DFT results

Within transition-state theory on HSE06-D3(BJ)//r2SCAN+rVV10, the reaction O-ZnEt* + H2O → O-Zn(OH)* + C2H6 (co-reactant's ligand exchange; following O-H* + ZnEt2 → O-ZnEt* + C2H6; the grafted Zn is bonded to one O and one OH of the surface) on hydroxylated wurtzite ZnO(0001), with 5.6 bridging OH per nm² (1.08 nm² cell) (remark: r2SCAN+rVV10 missed its lab check on barriers; the barrier may be largely the molecule's release from another site; the polar slab has an unscreened field) is found to have a log₁₀ of the first-order rate constant for reaction from the adsorbed state, in s⁻¹, at 400 °C of 4.9.
planar-constrained hexagonal h-GaN with 16.7% of the cations replaced by Sc (epitaxially strained to the (0001) plane of the wurtzite phase at -2% biaxial strain, single Ga₄₀Sc₈N₄₈ SQS) was studied in r²SCAN (remark: not checked against measurements), where its a equals 3.177 Å and its c-axis length equals 5.443 Å.
The reaction Zn-O + H2O → Zn-OH + H-O of one molecule with one Zn-O bond in amorphous phase of InGaZnO₄ (at one 1.97 Å bond picked for a low transition state, with the attacked Zn bonded to 4 O, and the leaving O to 2 Zn and 2 In at angles of 84°, 113° and 166° to the bond, in the product) was studied in r2SCAN+rVV10 (remark: a learned potential made the glass; other bonds change too; the attacked bond doesn't fully break), where its distance between the attacked Zn and the leaving O equals 2.35 Å, its internuclear distance r between the attacked zinc and the oxygen of the attacking molecule equals 2.03 Å, its distance between the attacking molecule's oxygen and the transferring hydrogen equals 2.44 Å and its O(leaving)–H(transferred) distance equals 0.99 Å.
Within transition-state theory on HSE06-D3(BJ)//r2SCAN+rVV10, the reaction O-H* + Hf(NEtMe)4 → O-Hf(NEtMe)3* + HNEtMe (Hf(NEtMe)4 = tetrakis(ethylmethylamido)hafnium) on amorphous Al₂O₃ with 7.2 OH/nm² (surface cell area 2.22 nm², p = 10 Pa) (remark: r2SCAN+rVV10 missed its lab check on sticking probabilities; an upper limit; no saddle was found; one patch of a glass that a learned potential made; the slab has a lower form; with estimated vibrations) is found to have a log10 of the reaction probability at 250 °C of 0.0.
cyclo[CH(SiH)CHCHCHCH]* → cyclo[CH(Si)CHCHCHCH]* + H* on the Si-terminated (111) surface of CoSi₂ was studied in harmonic transition-state theory on optB88-vdW//rev-vdW-DF2 (remark: the same calculation in rev-vdW-DF2 missed its lab check on barriers), where its log10 of the forward rate constant in s⁻¹ at 200 °C equals 3.3, its log10 of the forward rate constant in s⁻¹ at 300 °C equals 4.9, its log10 of the forward rate constant in s⁻¹ at 400 °C equals 6.1 and its log10 of the backward rate constant in site⁻¹ s⁻¹ at 300 °C and unit coverages equals 4.8.
Within r2SCAN+rVV10, double-layer InSe with no interlayer rotation at the halfway point of the slip between AbbA BccB and AbbA CaaC stacking orders (under -2% biaxial strain, stacking listed bottom to top, anions in uppercase) (remark: not checked against measurements) is found to have a relative energy with respect to AbbA BccB stacking of 16.41 meV per unit cell and a perpendicular distance between facing atomic planes of neighbouring layers of 3.289 Å.
gaseous CuMe2 (name: dimethylcopper) was studied in CCSD(T)//ωB97X-D3(BJ) (remark: not checked against measurements), where its vertical ionization potential equals 8.30 eV, its first adiabatic ionization energy (cation relaxes to a rearranged structure) equals 6.26 eV, its EA_vert equals 1.52 eV, its adiabatic electron affinity (AEA) equals 2.53 eV and its vertical electron detachment energy of the anion equals 2.72 eV.
Within r²SCAN, a Ga atom (bonded to 4 O; 3.34 Å from the defect) at an O vacancy holding one H (charge +1; as H on metal; the missing O was bonded to 1 In, 1 Ga and 1 Zn; nearest metals Ga at 1.8 Å, In at 2.3 Å, Zn at 2.6 Å, Ga at 3.3 Å and Zn at 3.5 Å) in amorphous multicomponent oxide with In, Ga and Zn cations in a mole ratio of 2:1:1 (remark: not checked against measurements; a learned potential made the glass; without the cell's charged background, about 0.2 eV higher per unit of positive charge; with the core hole its sign may differ) is found to have an initial-state contribution to the Ga 1s binding energy shift from the average over Ga atoms in the defect-free film of 0.13 eV and a Ga 1s BE shift (initial state only, same atom, defective minus pristine) of 0.04 eV.